Calculated properties

## formation of Nb(SiBrF2)Br4 from NbBr5 and SiF2 via gas-phase insertion
ωB97X-D3(BJ) results
Nb-Br distance (broken bond, in the product): 3.14 Å
Nb-Br Mayer bond order (broken bond, in the product): 0.30
Nb-Si distance (new bond in the product): 2.54 Å
Nb-Si Mayer bond order (new bond in the product): 0.94
Si-Br distance (new bond in the product): 2.23 Å
Si-Br Mayer bond order (new bond in the product): 1.05

## exchange reaction NbBr5(g) + Si2H6(g) → NbHBr4(g) + SiH3SiH2Br(g)
ωB97X-D3(BJ) results
Nb-Br distance (reacting bond in the first reactant): 2.45 Å
Nb-Br Mayer bond order (reacting bond in the first reactant): 1.16
Hirshfeld charge on the Nb in the first reactant: 0.61 e
Si-H distance (reacting bond in the second reactant): 1.49 Å
Si-H Mayer bond order (reacting bond in the second reactant): 0.95
Hirshfeld charge on the Si at the reaction site in the second reactant: 0.2 e

## intermediate in the gas-phase ligand-exchange reaction NbBr5 + Al(CH3)3 → Nb(CH3)Br4 + Al(CH3)2Br, in the singlet state, with the new bonds and those yet to be cleaved
ωB97X-D3(BJ) results
Nb-Br distance (bond that the reaction breaks): 2.70 Å
Nb-Br Mayer bond order (bond that the reaction breaks): 0.65
Al-C distance (bond that the reaction breaks): 2.15 Å
Al-C Mayer bond order (bond that the reaction breaks): 0.45
Nb-C distance (bond that the reaction forms): 2.35 Å
Nb-C Mayer bond order (bond that the reaction forms): 0.77

## exchange reaction NbBr5(g) + Zn(C2H5)2(g) → Nb(C2H5)Br4(g) + Zn(C2H5)Br(g)
ωB97X-D3(BJ) results
Nb-Br distance (reacting bond in the first reactant): 2.45 Å
Nb-Br Mayer bond order (reacting bond in the first reactant): 1.16
Hirshfeld charge on the Nb in the first reactant: 0.61 e
Zn-C distance (reacting bond in the second reactant): 1.96 Å
Zn-C Mayer bond order (reacting bond in the second reactant): 0.97
Hirshfeld charge on the Zn in the second reactant: 0.48 e

## exchange reaction NbBr5(g) + Al(C2H5)3(g) → Nb(C2H5)Br4(g) + Al(C2H5)2Br(g)
ωB97X-D3(BJ) results
Nb-Br distance (reacting bond in the first reactant): 2.45 Å
Nb-Br Mayer bond order (reacting bond in the first reactant): 1.16
Hirshfeld charge on the Nb in the first reactant: 0.61 e
Al-C distance (reacting bond in the second reactant): 1.96 Å
Al-C Mayer bond order (reacting bond in the second reactant): 1.03
Hirshfeld charge on the Al in the second reactant: 0.57 e

## the transition state of the gas-phase protolysis NbBr5 + HCl → NbBr4Cl + HBr, singlet path
ωB97X-D3(BJ) results
Nb-Br distance (breaking bond): 2.75 Å
Nb-Br Mayer bond order (breaking bond): 0.63
H-Cl distance (breaking bond): 1.60 Å
H-Cl Mayer bond order (breaking bond): 0.39
Nb-Cl distance (forming bond): 2.56 Å
Nb-Cl Mayer bond order (forming bond): 0.68